[r2SCAN] HgIn₆Te₄ [P1̄], (1 1 0) surface plane, 8.1 Å thick: electron affinity = 3.99 eV
[r2SCAN] Ni₅Pt₂Fe₂ [C2/m], (1 0 0) surface plane, 12.0 Å thick: work function = 4.77 eV
[HSE06] CoIr, (010) surface slab, ~8 Å thick ({0001} of the parent hexagonal lattice), outermost Co replaced by Ru (remark: doubtful): density of states within about 0.2 eV of the Fermi level = 0.616 states/eV per atom, largest spin moment on one atom = 2.282 μB
[GAM] Au₂Pd₂Ca₇ [Imm2], (0 1 0) surface plane, 22.9 Å thick (remark: doubtful: it includes the strain energy of another functional's geometry): surface energy = 0.83 J/m2